{"compound": "PbSnSSe", "space_group": "Pmm2", "system": "+4.5% shear strain between [010] and [100]", "method": "DFT-PBE", "lowest zone-centre optic mode frequency (negative when imaginary) [cm⁻¹]": 14.95}
{"compound": "Ta3VC4", "space_group": "C2/m", "method": "PET-OMat-S (machine-learned potential)", "lowest zone-centre optic mode frequency (negative when imaginary) [cm⁻¹]": 50.31}
{"compound": "Ge3C", "space_group": "P-4m2", "method": "DFT-PBEsol", "lowest zone-centre optic mode frequency (negative when imaginary) [cm⁻¹]": 96.87}
{"compound": "AgCuAl3", "space_group": "Cm", "method": "PET-OMAD-S (machine-learned potential)", "lowest zone-centre optic mode frequency (negative when imaginary) [cm⁻¹]": 85.53}